(111)-oriented germanium in which every top surface atom carries one H atom, etch step (*Ge)Si(OH)3 + HF(g) → *GeH + SiF(OH)3(g) (HF breaking the last Si-Ge back bond), 1.25 nm² cell
functional: transition-state theory on HSE06-D3(BJ)//r²SCAN+rVV10
remark: r2SCAN+rVV10 missed its lab check on barriers
log10 of the elementary-step rate per free surface site in s⁻¹ from the gas at p = 1 Torr and T = 25 °C: -17.9
log10 of the elementary-step rate per free surface site in s⁻¹ from the gas at p = 1 Torr and T = 250 °C: -9.5
log10 of the elementary-step rate per free surface site in s⁻¹ from the gas at p = 1 Torr and T = 600 °C: -4.9
base-10 logarithm of the first-order rate constant in s⁻¹ for reaction of the adsorbed reactant at 25 °C: -14.8
base-10 logarithm of the first-order rate constant in s⁻¹ for reaction of the adsorbed reactant at 250 °C: -3.3
base-10 logarithm of the first-order rate constant in s⁻¹ for reaction of the adsorbed reactant at 600 °C: 2.9

(101) surface of α-cristobalite SiO2 with 4.9 Q³ silanols per nm², reaction O-GaEt2* + NH2 → O-GaEt(CH2CH2)* + NH3 (hydrogen abstraction by a radical; following O-H* + GaEt3 → O-GaEt2* + C2H6; the grafted Ga is bonded to one O and one OH of the surface), 1.63 nm² cell
functional: transition-state theory on RPBE//r²SCAN+rVV10
remark: not checked against measurements; depends by tenths of an eV on whether the radical is hydrogen-bonded; depends on whether the radical takes a hydrogen bond
common logarithm of the reaction rate in s⁻¹ per open site under 1 Torr of reactant gas at 200 °C: 3.9
common logarithm of the reaction rate in s⁻¹ per open site under 1 Torr of reactant gas at 300 °C: 3.5
common logarithm of the reaction rate in s⁻¹ per open site under 1 Torr of reactant gas at 400 °C: 3.3